## tetragonal ordered K0.5Li0.5BO2 (I-4)
DD-r²SCANH results
calculated VBM–CBM gap: 9.82 eV

## tetragonal ZrVCoSi2 (I-4m2)
GGA-PBEsol results
DOS near E_F (about ±0.4 eV): 0.870 states/eV per atom
electron spin polarization in an energy window around E_F: 10.51 %
maximum zone-centre phonon frequency ω_max of the modelled cell: 513.9 cm⁻¹
largest on-site spin moment: 0.813 Bohr magnetons

## MgGeTe2 (R-3m)
TASK results
remark: doubtful
electron effective mass: 0.23 m_0

## ZrTa5 (Cmmm)
r²SCAN results
remark: doubtful
electron-phonon resistivity at 300 K: 48.4 μΩ cm